First-principles data

Within DD-PBE0 on HSE06 geometries, substitutional C on the Si site paired with substitutional O on the N site in beta-silicon nitride (charge -2, spin 1/2, on the N site with 3 Si at a mean 1.74 Å, about C1 symmetry, nucleus: Si with 4 N at 1.74 to 1.76 Å, 2.92 Å from the atom with the most spin) (remark: the isotropic part lacks core polarization) is found to have an isotropic ²⁹Si hyperfine coupling a of -33.5 MHz and an axial ²⁹Si hyperfine coupling b (A∥ = a + 2b) of -2.78 MHz. Within DFT-r2SCAN, an O atom (bonded to 1 In, 1 Ga and 2 Zn at 1.93 to 2.28 Å) in InGaZnO4 in the amorphous phase (defect-free, quenched sample 1) (remark: such values missed their lab check; a learned potential made the glass) is found to have a quadrupole coupling C_Q of ¹⁷O of -1.69 MHz and a field-gradient asymmetry η of 0.12. interstitial H in amorphous In-Ga-Zn oxide (In:Ga:Zn = 3:1:1) (168-atom sample no. 4, Fermi level at the conduction band minimum, against ½H2) was studied in DD-PBE0 (remark: a learned potential made the glass; not checked against measurements), where its formation energy at the most stable site (charge +1) equals -0.77 eV and its formation energy at the most stable site (charge -1, counting only the hydride at -1) equals 0.62 eV. Within r2SCAN on r2SCAN+rVV10 geometries, a surface O atom (bonded to Si, and to Hf of the adsorbate; 0.4 Å below the adsorbate-free surface's top heavy atom) beside the adsorbed product of the step Hf-O-H* + GaMe3 → Hf-O-GaMe2* + CH4 (earlier: HfCl4 binds at O-H and loses Cl as HCl, then H2O replaces the grafted group's Cl with OH, releasing HCl (three times)) on (101) face of alpha-cristobalite SiO2 carrying 4.9 hydroxyls per square nanometre as single silanols (coverage 0.61 per nm²) (remark: the product may have lower forms) is found to have a Bader charge of O (ground state) of -1.45 e and a Bader charge of O (with the core hole, counting its charge) of -0.82 e. the bond scission of adsorbed CHC that gives C2* and H* on ruthenium (10-11) was studied in r2SCAN+rVV10//rev-vdW-DF2 (remark: not checked against measurements), where its reaction energy (each species adsorbed separately) equals 0.31 eV. An In atom (bonded to 6 O at 2.06 to 2.41 Å) in amorphous mixed oxide of indium, gallium and zinc in the atomic proportions 4:1:1 (defect-free, quenched sample 1) was studied in HSE06 on r2SCAN geometries (remark: such values missed their lab check, which had only other elements; a learned potential made the glass), where its quadrupole coupling C_Q of ¹¹⁵In equals 334 MHz. A Zn interstitial defect in wurtzite gallium(III) nitride [P63mc, No. 186] (charge +2, no free-carrier scattering, averaged over directions) was studied in PBEsol (partly with r2SCAN force constants) + T-matrix and Boltzmann transport (remark: the same calculation in r2SCAN missed its lab check on dopants that give free carriers; the defect's scattering is probably a little low), where its threshold defect concentration (lowering the lattice thermal conductivity at 300 K by 10%) equals 4.2e+18 cm⁻³ and its threshold defect concentration (lowering the lattice thermal conductivity at 300 K by 50%) equals 6.2e+19 cm⁻³. Within DFT-r2SCAN, SiGe (F-43m) with In on 3.12% of the Ge sites (7.3×10²⁰ cm⁻³) (ordered alloy, periodic array of neutral dopants, at the undoped r2SCAN lattice, no spin-orbit coupling) (remark: not checked against measurements) is found to have an energy of the conduction valley at L relative to the band edge (undoped host) of 0.421 eV and a change on doping in the energy of the conduction valley at L relative to the band edge of 0.017 eV. Within r2SCAN ΔSCF on HSE06 geometries, an added C atom (bonded to 1 C at 1.42 Å and 3 Si at 1.80 to 1.94 Å; 3.1 Å into the 4H-SiC from the interface at the Si face (0001) of 4H-SiC) at interstitial C (charge -1; spin moment 1 μB; 3.1 Å into the 4H-SiC from the interface at the Si face (0001) of 4H-SiC) in a stack of SiO2 on the (0001) and (000-1) surfaces of 4H-SiC (remark: atoms' shifts narrowly missed their lab check; one small model of the interface; the mean of any spin-split line) is found to have a core-level C 1s binding-energy shift (relative to the mean line inside the 4H-SiC without the defect) of -1.21 eV. Within HSE06 on r2SCAN geometries, a Zn atom (bonded to 3 O; to 4 O without the defect; 2.17 Å from the defect) at an O vacancy (charge 0; the missing O was bonded to 1 In, 1 Ga and 2 Zn; nearest metals In at 1.5 Å, Zn at 2.2 Å, Zn at 2.3 Å, Ga at 2.7 Å and Zn at 3.5 Å) in amorphous In-Ga-Zn oxide (In:Ga:Zn = 1:1:2) (remark: such values missed their lab check; a learned potential made the glass) is found to have a quadrupole coupling C_Q of ⁶⁷Zn of -19.0 MHz. Tetrakis(dimethylamido)hafnium adsorbed on a full inhibitor layer of ethanol (bound by EtOH → C2H5O* + ½ H2; 6.7 per nm²) on clean (110) facet of W (1.48 nm² cell) was studied in optB88-vdW//r2SCAN+rVV10 (remark: not checked against measurements), where its molecular adsorption energy (negative if bound) equals -0.92 eV. pseudomorphic Pd/Rh(110) was studied in RPBE (remark: the same calculation in r2SCAN+rVV10 missed its lab check on wetting; this method wrongly makes the bulk metal magnetic), where its energy per atom to add monolayer 1 from the unstrained bulk metal (negative if it wets) equals -0.36 eV, its energy per atom to add monolayer 2 from the unstrained bulk metal equals -0.06 eV, its energy per atom to add monolayer 3 from the unstrained bulk metal equals 0.06 eV and its change in surface energy from the first monolayer, against the bulk metal equals -0.55 J/m². Within PBEsol on HSE06 geometries, F on O's site next to interstitial H in monoclinic HfO2 [P21/c] (charge -1, spin 1/2, on the O site with 3 Hf at a mean 2.08 Å, about C1 symmetry, nucleus: Hf with 6 O at 2.10 to 2.20 Å and 1 F at 2.19 Å, with the most spin) (remark: hardly checked against measurements for such a metal; this charge is never the stable one; the orbital term is left out, and may be large; the isotropic part lacks core polarization) is found to have an isotropic ¹⁷⁷Hf hyperfine coupling a of 1.11 MHz and an axial ¹⁷⁷Hf hyperfine coupling b (A∥ = a + 2b) of 6.30 MHz. the C–Ta pair (neutral atoms, isolated) (lowest electronic state found, relative to the separate atoms) was studied in scalar-relativistic ωB97M-V (remark: not checked against measurements), where its interaction energy (0.2 Å apart) equals 6994.0 eV, its interaction energy (0.25 Å apart) equals 4252.1 eV, its interaction energy (0.3 Å apart) equals 2769.4 eV, its interaction energy (0.35 Å apart) equals 1870.0 eV, its interaction energy (0.4 Å apart) equals 1293.3 eV and its interaction energy (0.45 Å apart) equals 917.1 eV. Within DFT-PBEsol, wz-AlN with a cation-site Sc concentration of 8.33% ((0001) film at +1% biaxial strain, one quasi-random Al44Sc4N48 cell, single domain) (remark: not checked against measurements) is found to have a piezoelectric constant e33 of 2.08 C/m², a piezoelectric constant e31 of -0.63 C/m², a piezoelectric constant e15 of -0.25 C/m² and a piezoelectric constant e31,f of a clamped film of -1.50 C/m². the Σ29 symmetric tilt GB with boundary plane (730) and rotation axis [001] in face-centred cubic Rh was studied in DFT-PBEsol (remark: the same calculation in r2SCAN missed its lab check), where its grain boundary energy equals 1.806 J/m².